{"formula": "surface reaction CH3CH2OH(ads) + I(ads) → CH3CH2O(ads) + HI(ads) on Mo(110)", "xc": "r2SCAN+rVV10//rev-vdW-DF2", "remark": "not checked against measurements", "ΔE_rxn (species adsorbed separately) [eV]": 0.94}
{"formula": "Ru (0001), bare", "case": "reaction CoCp(CO)2 → C7H4CoO2* + H* (by C-H scission; CoCp(CO)2 = dicarbonyl(cyclopentadienyl)cobalt), supercell area of 1.01 nm²", "xc": "RPBE//r2SCAN+rVV10", "remark": "not checked against measurements", "reaction energy before product desorption, relative to the separated reactants [eV]": -0.94}